Computed values

Within ωB97M-V/SMD//B3LYP-D4, HCl-induced Ge–N bond rupture in the oxidized germanium nitride surface model GeF<sub>3</sub>-NH<sub>2</sub> under aqueous conditions (associative reaction path, 1 M etchant as a preformed complex, 3 added explicit waters) (remark: this method missed its lab check; in ωB97M-V/SMD it lies below a neighboring minimum, so is no barrier from that side) is found to have a G(TS2) − G(separated reactants) for H transfer at 25 °C of -26.2 kJ/mol.
aqueous-phase scission of the silicon–oxygen bond in Si(OH)<sub>3</sub>-OSi(OSiH<sub>3</sub>)<sub>3</sub> (a molecular model for SiO<sub>2</sub>) by the HF<sub>2</sub>⁻ ion (associative attack at 1 molar etchant, with 3 more water molecules included explicitly) was studied in ωB97M-V/C-PCM//B3LYP-D4 (remark: this method missed its lab check; in ωB97M-V/SMD it lies below a neighboring minimum, so is no barrier from that side), where its G(TS2) − G(separated reactants) for H transfer at 25 °C equals 28.4 kJ/mol.
the etch reaction of Si(SiH<sub>3</sub>)<sub>2</sub>F-SiH<sub>3</sub> with NH<sub>4</sub>⁺/F⁻ (silicon cluster model, Si-Si bond breaking, aqueous) (associative reaction path, 1 M etchant as a preformed complex, 3 added explicit waters) was studied in ωB97M-V/SMD//B3LYP-D4 (remark: this method missed its lab check; no saddle was found, so a constrained structure stands in for it), where its free energy of the second transition state (Si–Si bond breaking) with respect to the isolated reactants at 25 °C equals 71.4 kJ/mol.
Within LC-ωPBE-D3(BJ)/SMD//B3LYP-D4, aqueous-phase scission of the silicon–oxygen bond in Si(GeH<sub>3</sub>)<sub>3</sub>-OH (a molecular model for SiGe) by the HF<sub>2</sub>⁻ ion (associative attack at 1 molar etchant, with 3 more water molecules included explicitly) (remark: this method missed its lab check; in ωB97M-V/SMD it lies below a neighboring minimum, so is no barrier from that side) is found to have a ΔG‡ of the second TS (Si–O scission with H transfer, 25 °C) measured from the separated reactants of 40.0 kJ/mol.
Si-H bond scission in Si(SiH<sub>3</sub>)F<sub>2</sub>-H by OH⁻ and N(CH<sub>3</sub>)<sub>4</sub>⁺ in aqueous solution (model of silicon) (associative reaction path, 1 M etchant as a preformed complex, 3 added explicit waters) was studied in r2SCAN-D4/SMD//B3LYP-D4 (remark: this method missed its lab check; no saddle was found, so a constrained structure stands in for it; in ωB97M-V/SMD it lies below a neighboring minimum, so is no barrier from that side), where its G(TS2) − G(separated reactants) for the Si–H bond-breaking step at 25 °C equals -8.5 kJ/mol.
Within DLPNO-CCSD(T)/CBS//B3LYP-D4 plus ωB97M-V/SMD solvation, the aqueous cleavage of the Si-P bond of SiH2(OH)-PH2 (a cluster model of phosphorus-doped silicon) by acid hydrolysis with H3O⁺ (adduct-free direct pathway, 1 M etchant, 3 added explicit waters) (remark: this method missed its lab check; no saddle was found, so a constrained structure stands in for it; probably too high, as the hydronium must stay beside the bond) is found to have a Gibbs energy of the second transition state relative to the separated reactants (Si-O forms, Si-P breaks and H transfer, 25 °C) of 59.9 kJ/mol.
solution-phase Si–Cl scission by NH<sub>3</sub> (halogen-etched silicon model cluster Si(SiH<sub>3</sub>)<sub>3</sub>–Cl, water as solvent) (associative attack at 1 molar etchant, with 3 more water molecules included explicitly) was studied in ωB97M-V/SMD//B3LYP-D4 (remark: this method missed its lab check; no saddle was found, so a constrained structure stands in for it), where its G(TS2) − G(separated reactants) for the Si–Cl bond-breaking step at 25 °C equals 39.3 kJ/mol.
Ti–O bond cleavage in Ti(OH)<sub>3</sub>-OTi(OH)<sub>3</sub> (a cluster model of TiO<sub>2</sub>) by HBr in aqueous solution (via initial addition of the incoming ligand to the metal, 1 M etchant as a preformed complex, 3 added explicit waters) was studied in ωB97M-V/SMD//B3LYP-D4 (remark: this method missed its lab check; no saddle was found, so a constrained structure stands in for it; includes the metal's uptake of water; the metal may hold too few waters; forms with a further bridge, which can be much lower, were left out), where its G(TS2) − G(separated reactants) for the Ti–O bond-breaking step at 25 °C equals 16.3 kJ/mol.
the aqueous cleavage of the Ge-O bond of Ge(OH)3-OGe(OH)3 (a cluster model of GeO2) by HF (1 further explicit water, etchant at 1 mol/L, associative path) was studied in r2SCAN-D4/SMD//B3LYP-D4 (remark: this method missed its lab check; in ωB97M-V/SMD it lies below a neighboring minimum, so is no barrier from that side), where its G(TS2) − G(separated reactants) for H transfer at 25 °C equals 2.7 kJ/mol.
the aqueous cleavage of the Sn-O bond of Sn(OH)3-OSn(OH)3 (a cluster model of SnO2) by H3PO4 (4 further explicit waters, etchant at 1 mol/L, a path on which the metal first binds the new group) was studied in ωB97M-V/C-PCM//B3LYP-D4 (remark: this method missed its lab check; no saddle was found, so a constrained structure stands in for it; includes the metal's uptake of water; the metal may hold too few waters; forms with a further bridge, which can be much lower, were left out), where its G(TS2) − G(separated reactants) for the Sn–O bond-breaking step at 25 °C equals -76.5 kJ/mol.
Within ωB97M-V/C-PCM//B3LYP-D4, aqueous-phase scission of the silicon–oxygen bond in Si(OH)<sub>2</sub>F-OSiH<sub>3</sub> (a molecular model for SiO<sub>2</sub>) by the OH⁻ ion (associative attack at 1 molar etchant, with 6 more water molecules included explicitly) (remark: this method missed its lab check; in ωB97M-V/SMD it lies below a neighboring minimum, so is no barrier from that side) is found to have a G(TS2) − G(separated reactants) for H transfer at 25 °C of 24.8 kJ/mol and a free energy at 25 °C of the third activated complex (2 hydrogen transfers) with the separated reactants taken as zero of 21.5 kJ/mol.
aq. H<sub>2</sub>O<sub>2</sub> oxidation of Cd(OH)(H<sub>2</sub>O)<sub>2</sub>-SeH (Cd-Se bond, CdSe cluster model) (reactants plus 3 explicit H2O, etchant conc. 1 M, multistep oxidative route) was studied in ωB97M-V/SMD//B3LYP-D4 (remark: this method missed its lab check; probably too high, as this functional overestimates saddles with a long O-O bond; includes the metal's uptake of water; the metal may hold too few waters), where its ΔG(isolated reactants → TS2) at 25 °C (Se-O formation, Cd-Se and O-O cleavage and H transfer in TS2) equals 109.1 kJ/mol.
the aqueous cleavage of the Ge-Ge bond of GeH2(GeH3)-GeH3 (a cluster model of germanium) by F⁻ (6 further explicit waters, etchant at 1 mol/L, direct path with no adduct) was studied in r2SCAN-D4/SMD//B3LYP-D4 (remark: this method missed its lab check; no saddle was found, so a constrained structure stands in for it), where its Gibbs energy at 25 °C of the second transition state, where the germanium–oxygen bond forms, referenced to infinitely separated reactants equals 141.9 kJ/mol.
Within LC-ωPBE-D3(BJ)/SMD//B3LYP-D4, the H<sub>3</sub>PO<sub>4</sub>-assisted aqueous-phase reaction GeH(GeH<sub>3</sub>)(OH)-GeH<sub>3</sub> + H2O (Ge–Ge cleavage, Ge cluster model) (adduct-free direct pathway, 1 M etchant, 3 added explicit waters) (remark: this method missed its lab check; in ωB97M-V/SMD it lies below a neighboring minimum, so is no barrier from that side) is found to have a G(TS2) − G(separated reactants) for H transfer at 25 °C of 148.8 kJ/mol.
Within PBE0-D3(BJ)/SMD//B3LYP-D4, the Si–Si bond-breaking reaction between OH⁻ and Si(OH)<sub>3</sub>-Si(SiH<sub>3</sub>)<sub>2</sub>GeH<sub>3</sub>, a cluster model for SiGe, in water (associative attack at 1 molar etchant, with 3 more water molecules included explicitly) (remark: this method missed its lab check; in ωB97M-V/SMD it lies below a neighboring minimum, so is no barrier from that side) is found to have a free energy of the second transition state (Si–Si bond breaking) with respect to the isolated reactants at 25 °C of 9.3 kJ/mol.
Within ωB97M-V/C-PCM//B3LYP-D4, the aqueous cleavage of the In-O bond of In(OH)2(H2O)-OGa(OH)2(H2O) (a cluster model of an oxide of In, Ga, Zn or Sn, such as IGZO or ITO) by HF with H3O⁺ (via initial addition of the incoming ligand to the metal, 1 M etchant as a preformed complex, 3 added explicit waters) (remark: this method missed its lab check; includes the metal's uptake of water; the metal may hold too few waters; forms with a further bridge, which can be much lower, were left out) is found to have a G(TS2) − G(separated reactants) for the In–O bond-breaking step at 25 °C of -106.5 kJ/mol.
Within ωB97M-V/SMD//B3LYP-D4, aqueous-phase Si–N bond cleavage by H2O in the silicon nitride model cluster SiF<sub>3</sub>-NHSiF<sub>3</sub> (associative reaction in pure water with 3 more waters included explicitly) (remark: this method missed its lab check; in ωB97M-V/SMD it lies below a neighboring minimum, so is no barrier from that side) is found to have a G(TS2) − G(separated reactants) for H transfer at 25 °C of -18.9 kJ/mol.
Within ωB97M-V/SMD//B3LYP-D4, the NH<sub>3</sub>-aided water scission of the Si-O bond in Si(OH)<sub>3</sub>-OH, in the aqueous phase (associative attack at 1 molar etchant, with 3 more water molecules included explicitly) (remark: this method missed its lab check; in ωB97M-V/SMD it lies below a neighboring minimum, so is no barrier from that side) is found to have a G(TS2) − G(separated reactants) for H transfer at 25 °C of 51.7 kJ/mol and a ΔG(TS3, H transfer) vs. separated reactants at 25 °C of 52.1 kJ/mol.